Calculated properties

Q: What does PBEsol give for In₂Ga₅AlAs₈ (P3m1)?
A: The elastic tensor component C44 is 28.56 GPa, the Poisson's ratio (Voigt–Reuss–Hill average) is 0.269, the empirically estimated Vickers hardness is 5.283 GPa, the isotropic aggregate VP is 4.614 km s⁻¹, the polycrystalline shear wave velocity is 2.594 km s⁻¹ and the Debye temperature derived from elastic moduli is 297.7 K.